Computed values

Compound	Space group	Case	Method	Remark	Result
orthorhombic GaO7SbY2	#74	-	DFT-r2SCAN	-	RMS atomic displacement (Y, a axis, 298 K) 0.066 Å; rms displacement of Y along the b axis at 298 K 0.087 Å; square root of the c-axis mean-square displacement (MSD) of Y at 298 K 0.082 Å; RMS atomic displacement (Ga, a axis, 298 K) 0.060 Å; rms displacement of Ga along the b axis at 298 K 0.060 Å; square root of the c-axis mean-square displacement (MSD) of Ga at 298 K 0.059 Å
Zr3Rh4	R-3	-	DFT-r2SCAN	-	average vibrational frequency of the zirconium atoms 154 cm-1; average vibrational frequency of the rhodium atoms 128 cm-1
orthorhombic BaMnS3Sr	#62	absolute temperature 300 K	r2SCAN+rVV10	-	lattice thermal conductivity along the a axis 1.4 W m⁻¹ K⁻¹; b-direction phonon thermal conductivity kph 2.8 W m⁻¹ K⁻¹; c-axis lattice thermal conductivity 1.4 W m⁻¹ K⁻¹
rhombohedral OZr3	#167	-	DFT-r2SCAN	-	temperature coefficient of resistance (TCR) at 300 K 0.37 % per K; resistivity ρ at T = 77 K 8.2 micro-ohm cm; 8 nm wire resistivity at 300 K along the best of three axes 55 micro-ohm cm; current-weighted MFP at 300 K 6.2 nm; Drude momentum relaxation time at 300 K 19 fs; κel at 300 K from the Wiedemann–Franz relation 13 W m⁻¹ K⁻¹
tetragonal ordered CdGe0.5Si0.5As2	#82	electron transport	HSE06+SOC	-	absolute Seebeck coefficient S(T = 600 K) at doping level N = 1e+18 cm⁻³ -256 μV/K; absolute Seebeck coefficient S(T = 600 K) at doping level N = 1e+19 cm⁻³ -110 μV/K; absolute Seebeck coefficient S(T = 600 K) at doping level N = 1e+20 cm⁻³ -89 μV/K
tetragonal Ba4O5Pb	#79	-	DFT-r2SCAN	has imaginary modes; without LO-TO splitting	highest Γ-point phonon frequency 405 cm-1
monoclinic OsSbSe	#14	-	HSE06+SOC	-	intrinsic thermopower at 900 K 144 μV/K
tetragonal lead bromocarbonate (Pb2(CO3)Br2)	#127	-	DFT-r2SCAN	-	avg. on-site spring constant k of Pb 67 N/m; avg. on-site spring constant k of C 843 N/m; avg. on-site spring constant k of O 364 N/m; avg. on-site spring constant k of Br 36 N/m
alpha-beryllium iodide	-	hole carriers	r2SCAN+SOC	-	(S²σ/τ)_max at T = 300 K 7.6 ×10¹⁰ W/(m K² s); (S²σ/τ)_max at T = 600 K 19 ×10¹⁰ W/(m K² s); (S²σ/τ)_max at T = 900 K 25 ×10¹⁰ W/(m K² s)
trigonal CaCd2Sb2	#164	hole carriers	HSE06+SOC	-	absolute Seebeck coefficient S(T = 900 K) at doping level N = 1e+18 cm⁻³ 24 μV/K; absolute Seebeck coefficient S(T = 900 K) at doping level N = 1e+19 cm⁻³ 328 μV/K; absolute Seebeck coefficient S(T = 900 K) at doping level N = 1e+20 cm⁻³ 176 μV/K
ZrTiSe4	P2/m	holes	HSE06+SOC	-	absolute Seebeck coefficient S(T = 300 K) at doping level N = 1e+18 cm⁻³ 358 μV/K; absolute Seebeck coefficient S(T = 300 K) at doping level N = 1e+19 cm⁻³ 190 μV/K; absolute Seebeck coefficient S(T = 300 K) at doping level N = 1e+20 cm⁻³ 86 μV/K; absolute Seebeck coefficient S(T = 300 K) at doping level N = 1e+21 cm⁻³ 25 μV/K
BaAu2GeS4	I222	at 300 K	r2SCAN+rVV10	-	100 × F_cubic/F_harmonic at classical thermal displacements 20; 100 × τ_4ph⁻¹/τ_total⁻¹ for heat-carrying modes 12; coherence contribution to lattice thermal conductivity in percent 5
tetragonal Ag2Si2Sm	#139	-	DFT-r2SCAN	-	superconducting transition temperature for μ* = 0.10 without 4f moments 0.00 K; superconducting transition temperature for μ* = 0.16 without 4f moments 0.00 K
Mn2Ge	P63/mmc	-	DFT-r2SCAN	-	pressure derivative of the highest mode frequency 6.0 cm-1/GPa; mode gamma of the highest-energy phonon 1.88; lowest Grüneisen parameter among modes from 50 cm-1 upward -0.2; modulus of volume elasticity 85 GPa
monoclinic Sc3Se4	#12	-	DFT-r2SCAN	-	phonon cutoff energy 35 meV
orthorhombic AsMgPSr2	#36	-	HSE06+SOC	-	intrinsic conductivity normalised by the relaxation time τ at 900 K 8.6e-05 ×10¹⁸ per Ω m s